## HfTiW₂Si₄ (Pmm2)
PW91 results
DOS within ~0.2 eV of E_F: 0.464 states/eV per atom

## Mo3ReS8 (Pm), +1.6% biaxial strain in the (001) plane, other dimensions held
DFT (LDA) results
DOS within ~0.4 eV of E_F: 0.263 states/eV per atom

## A-type gadolinium sesquioxide, (0001)-plane biaxial strain: +0.5%
LDA (VWN) results
magnetic moment: 2.80 μB per atom

## Sc₂AgTiN₄ (P6̄m2)
DFT-PBEsol results
unit-cell parameter a: 3.577 Å
cell length c: 9.189 Å
mass density: 4.919 g/cm3
average nearest-neighbor distance ⟨d_NN⟩: 2.044 Å
shortest Ag–neighbor distance in the first coordination shell: 2.065 Å
longest Ag bond length in the first coordination shell: 2.065 Å

## CuIn₂Te₄ (I4̄), (100)-plane biaxial strain: +1%
DFT-PBE results
DOS within ~0.2 eV of E_F: 0.530 states/eV per atom

## InGa5N6 (R3)
DFT (r2SCAN) results
remark: doubtful: it includes the strain energy of another functional's geometry
enthalpy of formation: -0.50 eV per atom

## BaPbSn2O6 (Amm2)
DFT-PBE results
computed bandgap: 1.06 eV

## In₂PAs (P4̄m2), ε_biax = +1.6% in the (110) plane, all other strains zero
SCAN results
computed bandgap: 0.23 eV

## Au₂WS₄ (P4̄2m), uniaxial strain ε = +1.5% along [110]
PBE+D3(BJ) results
remark: without LO-TO splitting
highest phonon wavenumber at q = 0 (without LO–TO splitting): 424 1/cm

## LaYO₃ (lanthanum yttriate) (P3m1)
DFT-PBEsol results
electron band mass: 0.97 mₑ

## TaZn₃ (Pm3̄m)
DFT-PBEsol results
mass density: 10.81 g/cm3
average nearest-neighbor distance ⟨d_NN⟩: 2.736 Å
unit-cell parameter a: 3.870 Å
mean distance between the tantalum site and the 12 closest atoms: 2.736 Å

## NaSn₃ (Pm3̄m)
DFT-PBEsol results
volume: 25.6 Å³/atom